Computed values

Formula & Space group & Method & Result \\
\hline
aluminum Σ5(210) tilt boundary with nickel as a segregated impurity & - & PBE & grain boundary energy 0.198 J/m²; work of separation per unit area 1.82 J/m²; segregation energy of the most weakly bound solute -0.731 eV; excess free volume per unit boundary area 0.633 Å \\
Pt3Zr3Sc2 & P63/mcm, hexagonal & DFT-r2SCAN & magnetic moment per atom 0.00 μ_B/atom \\
YBiO2Br2 & P21/m & DFT-r2SCAN & computed bandgap 4.05 eV \\
VLi3S4 & I-42m, tetragonal & r2SCAN+rVV10 & formation enthalpy -1.23 eV/atom \\